With r2SCAN, we obtain for monoclinic NbRh$_6$Pt$_2$ (space group C2/m, no. 12) a ⟨q$_{Bader}$⟩(Nb) of 1.57 e, a ⟨q$_{Bader}$⟩(Rh) of -0.08 e and a ⟨q$_{Bader}$⟩(Pt) of -0.54 e. With r2SCAN, we obtain for Sr3RhTiO7 (space group I4mm, tetragonal) a ⟨q$_{Bader}$⟩(Sr) of 1.61 e, a ⟨q$_{Bader}$⟩(Rh) of 1.64 e, a ⟨q$_{Bader}$⟩(Ti) of 2.32 e and a ⟨q$_{Bader}$⟩(O) of -1.26 e. With r2SCAN, we obtain for ilmenite NaBiO3 (space group R-3) a ⟨q$_{Bader}$⟩(Na) of 0.89 e, a ⟨q$_{Bader}$⟩(Bi) of 2.56 e and a ⟨q$_{Bader}$⟩(O) of -1.15 e. With r2SCAN, we obtain for rhombohedral MgMnPt$_4$Al$_2$ (space group R$\bar{3}$m, no. 166) a ⟨q$_{Bader}$⟩(Mg) of 1.64 e, a ⟨q$_{Bader}$⟩(Mn) of 1.03 e, a ⟨q$_{Bader}$⟩(Pt) of -1.71 e and a ⟨q$_{Bader}$⟩(Al) of 2.08 e. With r2SCAN, we obtain for cubic FeSeS (space group P2$_1$3, no. 198) a ⟨q$_{Bader}$⟩(Fe) of 0.71 e, a ⟨q$_{Bader}$⟩(Se) of -0.17 e and a ⟨q$_{Bader}$⟩(S) of -0.53 e. With r2SCAN, we obtain for cubic Ce$_6$PuCoTl$_2$ (space group Fm$\bar{3}$m, no. 225) a ⟨q$_{Bader}$⟩(Ce) of 0.84 e, a ⟨q$_{Bader}$⟩(Pu) of -0.90 e, a ⟨q$_{Bader}$⟩(Co) of -1.38 e and a ⟨q$_{Bader}$⟩(Tl) of -1.36 e. Calculations on Sr2RuIrO6 (space group R-3) with r2SCAN yield a ⟨q$_{Bader}$⟩(Sr) of 1.63 e, a ⟨q$_{Bader}$⟩(Ru) of 1.94 e, a ⟨q$_{Bader}$⟩(Ir) of 1.66 e and a ⟨q$_{Bader}$⟩(O) of -1.14 e. Calculations on C32H16GeI2N8 (space group P-1) with r2SCAN+rVV10 yield a ⟨q$_{Bader}$⟩(Ge) of 2.00 e, a ⟨q$_{Bader}$⟩(C) of 0.27 e, a ⟨q$_{Bader}$⟩(N) of -1.35 e, a ⟨q$_{Bader}$⟩(H) of 0.07 e and a ⟨q$_{Bader}$⟩(I) of -0.46 e. With r2SCAN, we obtain for tetragonal YAsSe (space group I4/mmm, no. 139) a ⟨q$_{Bader}$⟩(Y) of 1.89 e, a ⟨q$_{Bader}$⟩(As) of -0.60 e and a ⟨q$_{Bader}$⟩(Se) of -1.29 e. With r2SCAN, we obtain for triclinic V$_6$ZnGa$_2$ (space group P$\bar{1}$, no. 2) a ⟨q$_{Bader}$⟩(V) of 0.36 e, a ⟨q$_{Bader}$⟩(Zn) of -0.66 e and a ⟨q$_{Bader}$⟩(Ga) of -0.75 e. Calculations on trigonal In$_3$Cr$_2$Br$_9$ (space group P3m1, no. 156) with r2SCAN+U+rVV10 yield a ⟨q$_{Bader}$⟩(In) of 0.77 e, a ⟨q$_{Bader}$⟩(Cr) of 1.47 e and a ⟨q$_{Bader}$⟩(Br) of -0.58 e. With r2SCAN+rVV10, we obtain for C13H14BClN4O4 (space group P-1) a ⟨q$_{Bader}$⟩(C) of 0.45 e, a ⟨q$_{Bader}$⟩(H) of 0.19 e, a ⟨q$_{Bader}$⟩(B) of 2.30 e, a ⟨q$_{Bader}$⟩(O) of -1.35 e, a ⟨q$_{Bader}$⟩(N) of -1.30 e and a ⟨q$_{Bader}$⟩(Cl) of -0.25 e. With r2SCAN+rVV10, we obtain for trigonal Cs$_3$Cd$_2$SnCl$_9$ (space group P$\bar{3}$m1, no. 164) a ⟨q$_{Bader}$⟩(Cs) of 0.89 e, a ⟨q$_{Bader}$⟩(Cd) of 1.22 e, a ⟨q$_{Bader}$⟩(Sn) of 1.38 e and a ⟨q$_{Bader}$⟩(Cl) of -0.72 e. With r2SCAN+rVV10, we obtain for CeOI2 (space group R3m) a ⟨q$_{Bader}$⟩(Ce) of 2.10 e, a ⟨q$_{Bader}$⟩(O) of -1.19 e and a ⟨q$_{Bader}$⟩(I) of -0.46 e. With r2SCAN+rVV10, we obtain for rhombohedral K$_4$La$_3$AcSe$_8$ (space group R$\bar{3}$m, no. 166) a ⟨q$_{Bader}$⟩(K) of 0.80 e, a ⟨q$_{Bader}$⟩(La) of 1.86 e, a ⟨q$_{Bader}$⟩(Ac) of 1.99 e and a ⟨q$_{Bader}$⟩(Se) of -1.35 e. With r2SCAN, we obtain for Ba3Sc2F12 (space group P4/mbm) a ⟨q$_{Bader}$⟩(Ba) of 1.75 e, a ⟨q$_{Bader}$⟩(Sc) of 2.24 e and a ⟨q$_{Bader}$⟩(F) of -0.81 e.